First-principles data

Calculations on 1T-VSe₂ ((0001) plane strained biaxially by -0.8%) with GGA-PBEsol yield a density of electronic states g(E) within roughly 0.2 eV on either side of the Fermi level of 0.665 states/eV per atom, a mean Fermi velocity ⟨vF⟩ of 3.052 10⁵ m/s, a spin polarisation of the electronic states near the Fermi level of 0.26 % and a largest atomic spin magnetic moment of 0.466 μB. Calculations on TaPt5 (Cmmm) (at 2 GPa) with r2SCAN+SOC yield a density of electronic states g(E) within roughly 0.2 eV on either side of the Fermi level of 0.682 states/eV per atom. With HSE, we obtain for trigonal Cd₅Hg₃S₈ (#156) ((0001) plane strained biaxially by -1%) a lowest zone-center optical phonon frequency (negative if imaginary) of 17.06 1/cm. Calculations on rhombohedral K₃Cu₃P₂ (#166) with r²SCAN yield a lowest zone-center optical phonon frequency (negative if imaginary) of 79.72 1/cm, an average high-frequency dielectric constant of 6.768 and a long-wavelength index of refraction (isotropic average) of 2.602. With GGA-PBEsol, we obtain for GeSi5 (I-4m2) (-2% uniaxial strain along [110]) a computed smallest valence-to-conduction band gap at the same k-point of 0.432 eV. Calculations on orthorhombic Hf₂ZrCo₃Ni₃Ga₃ (#44) with r²SCAN yield a density of electronic states g(E) within roughly 0.4 eV on either side of the Fermi level of 0.268 states/eV per atom, a spin polarisation of the electronic states near the Fermi level of 31.48 % and a largest atomic spin magnetic moment of 1.499 μB. Calculations on tetragonal BeZn₂CdS₄ (#111) (using the BeZn₂CdSe₄ cell parameters) with GGA-PBEsol yield a lowest zone-center optical phonon frequency (negative if imaginary) of 75.53 1/cm, an average high-frequency dielectric constant of 6.074, a long-wavelength index of refraction (isotropic average) of 2.465 and a signed birefringence (nε − nω) of -0.016. Calculations on Au6In (P4/mmm) with DFT-LDA yield a heat of formation of 0.00 eV per atom. Calculations on BaLuO6Br (P312) (at 6 GPa) with r2SCAN+D3(BJ)-ATM yield a lowest zone-center optical phonon frequency (negative if imaginary) of -73.05 1/cm, an average high-frequency dielectric constant of 3.662 and a long-wavelength index of refraction (isotropic average) of 1.914. Calculations on tetragonal ScZr₂Si (#119) with PET-OMAD-S (machine-learned potential) yield an elastic stiffness coefficient c44 of 50.60 GPa and a Poisson's ratio (Hill) of 0.296. With HSE, we obtain for tetragonal Cd₂Zn₃Te₅ (#119) ([100], [001] shear strain component = +1.2%) a computed smallest valence-to-conduction band gap at the same k-point of 1.784 eV, an energy difference ΔE with respect to the unstrained lattice of 0.368 meV atom⁻¹ and a τ of 0.313 GPa. In experiments on Cd0.4Zn0.6Te (alloy, zinc blende, F-43m), the optical gap is 1.7 eV (film, direct; thermally evaporated, annealed at 400 C in Ar, UV-VIS-NIR spectroscopy). With MN12-SX, we obtain for beta-SrCN₂ (#166) ([112̄0], [0001] shear strain component = +5.4%) a computed energy gap of 3.63 eV. Calculations on triclinic La₄Lu₃ScO₁₂ (#2) with r²SCAN yield a mean atomic volume of 14.3 Å³/atom. Calculations on tetragonal MgZnTe₂ (#122) ((110) in-plane biaxial strain of +1%, no out-of-plane cell relaxation) with HSEsol+SOC yield a computed energy gap of 2.31 eV. With r²SCAN, we obtain for SrNi2In3 (P6/mmm) a ρ of 7.225 g/cm3, an average distance from each atom to its closest neighbor of 2.789 Å, a unit-cell edge length a of 6.056 Å, a c of 3.976 Å and a mean distance d_avg of the 8 nearest atoms from the In site of 2.838 Å. Calculations on monoclinic Ga₂AlN₂P (#8) with r²SCAN yield a vL (polycrystal) of 7.621 km/s, a speed of sound (shear waves, polycrystal) of 4.401 km/s and a Debye temperature from elastic constants of 609.3 K. Calculations on orthorhombic Pd₉Al₂In (#71) with PET-MAD-S 1.6 (machine-learned potential) (remark: doubtful: the cell and its end members may not have kept one structure) yield a mixing energy relative to Pd₃In and Pd₃Al in the I4/mmm structure of 3.873 meV atom⁻¹. With r²SCAN, we obtain for monoclinic TlInPbBr₂I₂ (#8) a directionally averaged hole effective mass (harmonic mean) of 0.992 m₀, a highest phonon frequency at q = 0 for the cell used in the calculation of 117.8 1/cm and a mixing energy relative to In₂PbBr₂I₂ and Tl₂PbBr₂I₂ in the C2/m structure of -1.225 meV atom⁻¹. Calculations on trigonal In₅GaP₅As (#156) with GGA-PBEsol yield a GH of 32.85 GPa, a Hill Young's modulus EH of 84.63 GPa, an elastic stiffness coefficient c11 of 115.6 GPa, an elastic stiffness coefficient c12 of 43.93 GPa, an elastic stiffness coefficient c13 of 38.08 GPa and an elastic stiffness coefficient c33 of 128.3 GPa. With PET-OMAD-S (machine-learned potential), we obtain for tetragonal ScAlPAs (#115) a mean atomic volume of 24.0 Å³/atom. Calculations on monoclinic InAlSe₃ (#9) with r²SCAN yield a mean atomic volume of 27.7 Å³/atom. With HSE, we obtain for monoclinic IrN₂ (#14) (-2.4% strain applied along the [010] axis) a unit-cell edge length a of 4.819 Å, a b-axis length of 4.754 Å, a c of 4.860 Å, a ρ of 13.82 g/cm3, an average distance from each atom to its closest neighbor of 1.602 Å and a shortest bond length from Ir to its first coordination sphere of 1.991 Å. Calculations on tetragonal YNiHgGe₂ (#119) ((001) plane strained biaxially by +1.5%) with HSE yield a density of electronic states g(E) within roughly 0.2 eV on either side of the Fermi level of 0.193 states/eV per atom, an energy difference ΔE with respect to the unstrained lattice of 4.113 meV atom⁻¹ and an avg. in-plane stress (+ = tension) of 2.188 GPa. With r²SCAN, we obtain for tetragonal ScGaAlN₃ (#107) (-0.8% strain applied along the [001] axis) a mean transverse strain ε_trans of 0.261 %.